Calculated properties

r2SCAN meta-GGA predicts that Co3Zr7(10-11) surface (P63mc) (spin polarization neglected) has a surface energy of 1.92 J/m2.
r2SCAN meta-GGA predicts that the (101) surface of LaCo8Si5 (I4/mcm) has a surface energy of 2.08 J/m2.
r2SCAN meta-GGA gives Ni3Zn2SbO8(01-12) surface (R-3m) a surface energy of 1.39 J/m2.
r2SCAN meta-GGA predicts that TiCa2O4(111) surface (Pbam) has a surface energy of 0.89 J/m2.